First-principles data

1. elementary step CF* -> C* + F* on the W(110) surface: rev-vdW-DF2 breaking C-F bond distance at the TS 1.67 Å, TS imaginary mode frequency with a frozen slab (absolute value) 281 cm⁻¹, net adsorbate charge at the transition state from Bader analysis -1.42 e, ΔE_ZPE‡ for the forward reaction -0.04 eV
2. dissociative electron capture by OH yielding O⁻ + H in the gas phase: PBE0-D3(BJ)//ωB97X-D3(BJ) (remark: not checked against measurements) thermochemical threshold at 0 K 2.95 eV
3. H* + W(OH)Cl4* → H2O* + WCl4* on Si-terminated tetragonal WSi2(112): harmonic transition-state theory on r2SCAN+rVV10//rev-vdW-DF2 (remark: the same calculation in rev-vdW-DF2 missed its lab check on barriers; the surface itself rearranges; a lower path, on which other bonds change too, may exist; a much lower path may exist; only an estimate, as no saddle converged; a reactant or product has no intact minimum; further bonds break past the saddle) log10 of the forward rate coefficient in s⁻¹ per surface site at 200 °C, for unit coverages of the reactants -19.1, log10 of the forward rate coefficient in s⁻¹ per surface site at 300 °C, for unit coverages of the reactants -13.4, log10 of the forward rate coefficient in s⁻¹ per surface site at 400 °C, for unit coverages of the reactants -9.5
4. bare C54-phase TiSi2(001), reaction MoO2Br2 → MoO2* + Br* + Br* (in which further bonds part too), slab cell with a surface area of 1.57 nm²: rev-vdW-DF2//r2SCAN+rVV10 (remark: r2SCAN+rVV10 missed its lab check on barriers; a lower path may exist; its electronic state is in doubt; other bonds change too; the slab has a lower form) E_TS relative to the separated reactants -5.32 eV
5. missing O atom with 2 F atoms added, near the boundary of amorphous SiO2 on amorphous InGaZnO4, 2.2 Å into the a-InGaZnO4 from interface 2: HISS (remark: one site in one model; shallow levels aren't counted) thermodynamically stable charge state for all Fermi levels in the gap of amorphous InGaZnO4 0.00 e
6. a-BN (sp²), one NH3 molecule, at the bottleneck of one simulation cell, within a ring of 9 B and 9 N, centered 2.48 Å from the nearest atom of the unperturbed glass, shortest contact H···N 1.96 Å: r2SCAN on r2SCAN+rVV10 geometries (remark: not checked against measurements; the glass is a bond-switching model; for the intact gas, which may also react with the glass; the barrier is only a lower bound for its path; one of the path's saddles is unconfirmed, so the barrier may be too low; a lower path may be missing; counted from a lower form of the glass) diffusion energy barrier ΔE_diff (top of the easiest pathway through the glass, with the lowest-energy site as zero) 3.72 eV
7. gaseous SnF3I⁻, doublet, anion of: trifluoroiodotin: ωB97X-D3(BJ) Sn partial atomic charge (Hirshfeld) 0.43 e, Hirshfeld q_min(F) -0.37 e, most positive fluorine Hirshfeld atomic charge -0.35 e, I partial atomic charge (Hirshfeld) -0.35 e, Hirshfeld N_α − N_β for the Sn atom 0.43, minimum stockholder (Hirshfeld) spin population at an individual F atom 0.04
8. amorphous InGaZnO_x (In/Ga/Zn molar ratio 5/1/3), nearest metal to an H on metal at an O vacancy holding two H (charge 0): DFT-r2SCAN (remark: such values missed their lab check, which had only other elements; a learned potential made the glass; some sites include a lasting rearrangement of the glass) average absolute ¹¹⁵In quadrupole coupling constant C_Q over 6 sites occupied by In 284 MHz, ¹¹⁵In C_Q magnitude (min. of 6 In sites) 182 MHz, unsigned quadrupolar coupling C_Q of the ¹¹⁵In nucleus, greatest value among 6 sites where the species is In 441 MHz, SD (1σ) of abs(C_Q) for ¹¹⁵In over 6 In sites 104 MHz
9. amorphous Ga-Zn-O with Ga:Zn = 2:1, O atom (bonded to 2 Ga and 2 Zn; 3.15 Å from the defect) at interstitial H (charge +1; as a hydroxyl; nearest metals Ga at 2.4 Å, Zn at 2.5 Å, Zn at 2.5 Å, Ga at 2.7 Å and Ga at 2.8 Å): DFT-r2SCAN (remark: such values missed their lab check; a learned potential made the glass) C_Q(¹⁷O) 4.66 MHz, quadrupole asymmetry parameter η 0.48
10. missing O atom near the interface of amorphous Al2O3 with amorphous InGa3Zn2O8, 0.3 Å into the amorphous InGa3Zn2O8 from interface 1, total charge 0, reaction: the O vacancy + H2 → 2 H on its cations: HISS (remark: one path at one site in one model; not checked against measurements) forward energy barrier 1.53 eV
11. Si(100)-(2×1), with one F on each dimer atom, etch step (*Ge)2(*GeF)SiF + F(g) → (*Ge)2SiF2 + *GeF• (F• breaking the Si-Ge dimer bond, from the Si side; Ge in place of three of the site's Si neighbours), 1.18 nm² cell: HSE06-D3(BJ)//r2SCAN+rVV10 (remark: not checked against measurements) ΔE from the separated reactants to the product -4.14 eV
12. cleavage of the Ge(NH2)2–H bond in gas-phase GeH(NH2)2: PBE0-D3(BJ)//ωB97X-D3(BJ) (remark: not checked against measurements) 0 K bond dissociation energy 1.21 eV
13. Ta on Hf's site in free-standing monolayer 1T-HfS2: r2SCAN+rVV10 (remark: depends on the cell's size; such values missed their lab check) (-/2-) CTL above the VBM 2.07 eV, (-/2-) CTL below the CBM -0.44 eV, vacuum-aligned ε(-1/-2) -4.64 eV
14. twin boundary in MoP (WC-type, twin plane (0001)): LAK + Landauer transport (remark: the same calculation in r2SCAN missed its lab check on pure metals' clean boundaries) area-normalized resistance 0.196 fΩ m², mean probability of electron backscattering at the interface 12.5 %, G/A (Landauer) 0.6364 ×10¹⁵ S/m²
15. HfZrO4 (HZO) in #7, V(O)–V(O) pair, polar orthorhombic phase, Hf and Zr in alternate (001) planes, charge -1, spin 1/2, on the O site with 2 Hf and 2 Zr at a mean 2.19 Å and the O site with 2 Hf and 2 Zr at a mean 2.19 Å, about C1 symmetry, nucleus: Zr with 5 O at 2.12 to 2.28 Å, with the most spin: DFT-HSE06 (remark: hardly checked against measurements for such a metal; this charge is never the stable one; much of the isotropic part may be the PAW potential's error; the isotropic part is numerically unsure by about 3 MHz; the orbital term is left out, and may be large; the isotropic part lacks core polarization) a_iso(⁹¹Zr) 41.3 MHz
16. bare amorphous InGaZnO4 substrate, surface Zn atom (bonded to 3 O, and to Xe of the adsorbate; 1.9 Å below the adsorbate-free surface's top heavy atom) beside reacted XeF2 (split into Xe (on Zn) and 2 × F (on Ga)), adsorbed at an areal density of 0.86/nm²: r2SCAN on r2SCAN+rVV10 geometries (remark: one small patch, and a learned potential made the glass; other products may be lower) Bader atomic charge q(Zn) in the electronic ground state 1.29 e, net Bader charge of the core-ionized zinc atom, core-hole charge included 1.85 e
17. NH2NH adsorbed on (0001)-oriented ruthenium after prior adsorption of 1.9 C₅H₅ groups per nm², lateral cell area: 1.59 nm²: rev-vdW-DF2 d_min(N–Ru), adsorbate N to surface Ru 2.14 Å, N-H bond length of the adsorbed species 1.03 Å, N–N bond length in the adsorbate 1.45 Å
18. 4H-SiC in P63mc, Cl on C's site next to interstitial O, 4H polytype, charge +1, on the C site with 4 Si at 1.89 Å, atom: Cl with 2 Si at 2.04 to 2.10 Å and 1 O at 2.23 Å, part of the defect: r2SCAN ΔSCF (remark: such values missed their lab check, which had only other elements) ΔE_B(Cl 2p) relative to Cl_C (q = +3) -2.60 eV, initial-state contribution to the Cl 2p core-level shift relative to substitutional Cl on the C site in charge state +3 -2.86 eV, final-state component of the Cl 2p CLS (vs. Cl_C with q = +3) 0.26 eV
19. wurtzite GaN with 33.3% Y on the cation sublattice, (0001) film, biaxial strain ε = +3%, one quasi-random cation arrangement in a Ga32Y16N48 cell: r2SCAN+rVV10 (remark: this method missed its lab check) ε_∞,⊥ 6.19, high-frequency relative permittivity ε_∞ along c 6.13
20. bare monoclinic ZrO2(-111), surface Zr atom (bonded to 6 O and 2 H, and to B of the adsorbate; 1.3 Å below the adsorbate-free surface's top heavy atom) beside reacted B2H6 (rearranged), coverage 0.75 per nm²: r2SCAN on r2SCAN+rVV10 geometries (remark: other products may be lower) Bader atomic charge q(Zr) in the electronic ground state 2.62 e, net Bader charge of the core-ionized zirconium atom, core-hole charge included 2.65 e
21. pre-reaction adduct in the vapor-phase ligand substitution WF6 + SiH3N(CH3)2 → W(N(CH3)2)F5 + SiH3F, singlet spin state: ωB97X-D3(BJ) ΔS(298 K, 1 bar) relative to separated reactants -191.2 J/(mol K), sum of Hirshfeld atomic charges Σq over the fragment from reactant 1 -0.19 e
22. amorphous CaMgSi2O6, reaction Mg-O + H2O → Mg-OH + H-O of one molecule with one Mg-O bond, at one 2.01 Å bond picked as typical, with the attacked Mg bonded to 6 O, and the leaving O to 1 Si, 2 Mg and 1 Ca at angles of 100°, 110° and 126° to the bond: rev-vdW-DF2 on r2SCAN+rVV10 geometries (remark: the same calculation in r2SCAN+rVV10 missed its lab check on reaction energies; a learned potential made the glass; other bonds change too; the search is unsure in glasses with a metal; the attacked bond doesn't fully break) energy of reaction from the separated gas molecule and glass, negative when energetically favored 1.06 eV
23. gas-phase dissociation SiPhCl2⁻ → SiPhCl + Cl⁻: ωB97M-V//ωB97X-D3(BJ) (remark: not checked against measurements) fragmentation energy at 0 K 2.01 eV
24. reaction 2 Rh(acac)(CO)2(g) + 11 AlH3(N(CH3)3)(g) → Rh2Al9(s) + 2 AlH2(acac)(g) + 11 N(CH3)3(g) + 4 CO(g) + 29/2 H2(g), acac: acetylacetonate: r2SCAN+rVV10//rev-vdW-DF2 (remark: this method missed its lab check, putting depositions too far uphill) reaction energy (electronic) -5.04 eV, Δ_rG at 200 °C, p_i = 1 bar for every gas -16.77 eV, Δ_rG at 300 °C, p_i = 1 bar for every gas -19.02 eV, Δ_rG at 400 °C, p_i = 1 bar for every gas -21.29 eV
25. Si(CH3)3(OCH3)···Si(O)(OSiH3)3 reactant complex on the gas-phase pathway to Si(CH2)(CH3)2(OCH3) + Si(OH)(OSiH3)3, doublet; second reactant: a molecular model of a non-bridging oxygen, which is an Si-O radical; surface modeled: silica: ωB97X-D3(BJ) C-H internuclear distance for the bond broken in going from reactants to products 1.10 Å, bond order (Mayer) of the C–H bond broken on going from reactants to products 0.91, distance between the O and H atoms that become bonded in the reaction 2.61 Å, Mayer bond order for the oxygen–hydrogen bond established in the course of the reaction 0.00
26. free pair of neutral beryllium and iridium atoms, lowest-lying state found, measured from the free-atom dissociation limit: scalar-relativistic Hartree-Fock (remark: not checked against measurements; lacks spin-orbit coupling, which matters here) E_int at R = 1.3 Å 8.848 eV, E_int at R = 1.4 Å 5.048 eV, E_int at R = 1.5 Å 2.664 eV, E_int at R = 1.6 Å 1.202 eV
27. AlN in P63mc, ordered alloy with Sc on 1 of 8 Al sites, wurtzite structure, neutral Al7ScN8 cell of symmetry P3m1, in tension along [0001], other stresses relaxed: DFT-PBEsol true stress σ at a tensile strain of 1% 2.43 GPa, true stress σ at a tensile strain of 2.5% 6.35 GPa, true stress σ at a tensile strain of 5% 13.2 GPa, true stress σ at a tensile strain of 7.5% 20.1 GPa, true stress σ at a tensile strain of 10% 26.5 GPa, true stress σ at a tensile strain of 12.5% 32.0 GPa
28. wurtzite GaN with 8.33% Y on the cation sublattice, (0001) film, biaxial strain ε = +1%, one Ga44Y4N48 quasirandom cell, no domain walls: DFT-r2SCAN (remark: the same calculation in r2SCAN+rVV10 missed its lab check) effective piezoelectric coefficient d33,f of a clamped film along the film normal 3.87 pm/V
29. amorphous Zn2SiO4, reaction Zn-O + H2O → Zn-OH + H-O of one molecule with one Zn-O bond, at the bond with the lowest transition state found: r2SCAN+rVV10 (remark: barely checked against measurements; a learned potential made the glass; probably about 0.2 eV too low, to judge by coupled cluster on molecules; the search is unsure in glasses with a metal; the molecule may have easier ways to react; the attacked bond doesn't fully break; includes the molecule's move from another atom, where it may react more easily) activation energy relative to the molecule's lowest-energy state next to the bond 0.27 eV
30. C in Fd-3m, in hydrostatic tension: DFT-PBEsol hydrostatic stress σ_h (tension positive) at 12% average linear strain 79.8 GPa, hydrostatic stress σ_h (tension positive) at 14% average linear strain 82.8 GPa, hydrostatic stress σ_h (tension positive) at 16% average linear strain 84.2 GPa, hydrostatic stress σ_h (tension positive) at 18% average linear strain 84.3 GPa, hydrostatic stress σ_h (tension positive) at 20% average linear strain 83.3 GPa, hydrostatic stress σ_h (tension positive) at 22% average linear strain 81.5 GPa
31. (0001) face of beta-Si3N4 bearing 6.0 NH2 and 6.0 NH species per square nanometre, surface N atom (bonded to H and Si, and to C of the adsorbate; accepting an H bond from N, donating an H bond to N; level with the adsorbate-free surface's top heavy atom) beside reacted CH2 (turned into CH3 (with H from the slab, on N)), adsorbed at an areal density of 0.67/nm²: HSE06 ΔSCF on r2SCAN+rVV10 geometries (remark: its lab check passed, but had no case like this; other products may be lower) N 1s XPS peak position on a binding-energy scale zeroed at the adsorbate-free surface's vacuum level and calibrated with one measured line 401.89 eV, E_B(N 1s) − E_B(substrate N 1s) 1.45 eV
32. AlHI2/RhAl(110) with mixed Al/Rh termination: optB88-vdW//rev-vdW-DF2 (remark: the same calculation in rev-vdW-DF2 missed its lab check; a bond is so stretched that an adsorbate may be little more than its pieces; some starts fell apart, so it may be short-lived) adsorption energy ΔE_ads (exothermic negative) -2.94 eV, formation energy with Al(s), HI(g) and H2(g) as reference states -4.58 eV